With DFT (PBEsol), we obtain for rhombohedral In3 Mg1 Pd3 [R-3m] a DOS within ~0.4 eV of EF of 0.404 states/eV per atom. Calculations on the (101) surface of Ti2TaSi2 [P4/mbm] (9.0 Å film) with DFT (r2SCAN) yield a DOS within ~0.2 eV of EF of 0.634 states/eV per atom. Calculations on the (110) surface of Ba8ZnGa2 [C2/m] (11.0 Å film) with DFT (PBEsol) yield a DOS within ~0.2 eV of EF of 1.198 states/eV per atom. Calculations on a neutral Se vacancy (next to 1 Cu and 3 In) in CuBiIn4Se8 [R3m] (28-atom cell, from the pure elements) with DFT (r2SCAN) yield an E_f of 2.0 eV. Calculations on a free-standing 2D crystal of monoclinic ordered GaTe₀.₂₅S₀.₇₅ [Cm] (2 ML) with HISS+SOC (remark: doubtful) yield an electron affinity χ of 3.3 eV. With DFT (r2SCAN), we obtain for a neutral O vacancy in rhombohedral O3 Ru1 Ti1 [R-3] (40-atom cell, chemical potentials of the pure elements) an E_f of 4.1 eV. Calculations on a neutral I vacancy (next to 2 Ca and 1 Cd) in monoclinic Ca2 Cd1 I6 [C2/m] (27 atoms per supercell) with r2SCAN+D3(BJ) yield an average nearest-neighbor outward relaxation at the defect site of -0.015 Å and a displacement d_max of the most displaced host atom of 0.364 Å. Calculations on triclinic ordered Mg₀.₁Cd₀.₁Zn₀.₈Te [P1] with hybrid DFT (HSE06) yield a calculated largest energy gap near the Fermi level of 2.118 eV and a calculated HOMO-LUMO energy gap ΔEHL of 2.118 eV.